[DFT-PBEsol] K2SnNbO6 [Fm-3m, cubic]: mean atomic volume = 13 Å^3/atom
[DFT-PBEsol] RbNaMgO2 [C2/c] (remark: without LO-TO splitting): highest optical phonon frequency at Γ = 556 cm^-1
[DFT-r2SCAN] BaMgAg2V2O8 [P-3, trigonal]: electron band mass = 3.47 m₀
[DFT-PBEsol] ScGaN2 [R-3m, rhombohedral], -1% uniaxial strain along [0001]: min. optical phonon freq. at Γ (imag. as negative) = 140.4 cm^-1, average lattice thermal conductivity at 300 K = 11.84 W/mK, lattice contribution to the thermal conductivity normal to the c axis at 300 K = 12.63 W/mK, κ_L along the c axis at 300 K = 10.25 W/mK, average κ_L at 300 K (isotopically pure) = 11.92 W/mK
[MACE-MPA-0 (machine-learned potential)] FePd7 [Fm-3m, cubic]: mean atomic volume = 15 Å^3/atom
[LDA+U] anti-ThCr2Si2-type Er2BiO2: calculated energy band gap = 0.0 eV
[DFT-HSE06] Ca2BaTe3 [P-3m1, trigonal]: calculated energy band gap = 2.2 eV
[DFT-HSE06] Rb2ClBr [P4/mmm, tetragonal]: calculated minimum vertical band gap = 5.687 eV
[PBEsol+DMFT] NiIr2 [P-3m1, trigonal], on the lattice of RuIr2: calculated energy band gap = 0.0 eV
[optB88-vdW] Ba2ZrSnN4 [I-4, tetragonal]: bulk modulus B = 78 GPa
[DFT-PBEsol] NbW3 [P4_2/mmc, tetragonal]: bulk modulus B = 282 GPa
[DFT-r2SCAN] Ti2AgAl3 [Cmmm, orthorhombic]: electron-phonon coupling constant λ = 0.185, electronic mean free path ℓ at 300 K = 11.20 nm